First-principles data

ErRu2Si2 in I4/mmm by r2SCAN, with independent particles -> optical constant k of the film at 365 nm 1.85, 365 nm refractive index (RI) of the film 2.47
trigonal Nb$_6$V$_3$O$_{11}$ in P-3m1, No. 164 by r2SCAN+U, with independent particles -> optical constant k of the film at 365 nm 1.59, 365 nm refractive index (RI) of the film 2.39
hexagonal yttrium arsenide in P6$_3$/mmc, No. 194 by r2SCAN, with independent particles -> optical constant k of the film at 365 nm 1.59, 365 nm refractive index (RI) of the film 2.84
DySb2AsSe5S in P21/m by r2SCAN with the gap of HSE06, with independent particles -> optical constant k of the film at 365 nm 2.47, 365 nm refractive index (RI) of the film 3.84
Bi2SeS2 in R-3m by r2SCAN with the gap of HSE06, with independent particles -> optical constant k of the film at 365 nm 3.39, 365 nm refractive index (RI) of the film 4.51
half-Heusler HfRhSb by r2SCAN with the gap of HSE06, with independent particles -> optical constant k of the film at 365 nm 2.67, 365 nm refractive index (RI) of the film 4.37
cubic TiW$_3$ in Fm-3m, No. 225 by r2SCAN, with independent particles -> optical constant k of the film at 365 nm 2.76, 365 nm refractive index (RI) of the film 3.21
ScIr3B in P63/mmc by r2SCAN, with independent particles -> optical constant k of the film at 365 nm 2.75, 365 nm refractive index (RI) of the film 2.37
tetragonal TaNb$_2$O$_3$ in P4/mmm, No. 123 by r2SCAN, with independent particles -> optical constant k of the film at 365 nm 2.44, 365 nm refractive index (RI) of the film 1.85
trigonal Sc$_2$ZrRu$_3$ in P-3m1, No. 164 by r2SCAN, with independent particles -> optical constant k of the film at 365 nm 2.55, 365 nm refractive index (RI) of the film 3.79
orthorhombic TiMo$_3$N$_4$ in Fmm2, No. 42 by r2SCAN, with independent particles -> optical constant k of the film at 365 nm 2.41, 365 nm refractive index (RI) of the film 4.01
Sc4Tc2AlSi in P4/mmm by r2SCAN, with independent particles -> optical constant k of the film at 365 nm 3.03, 365 nm refractive index (RI) of the film 3.08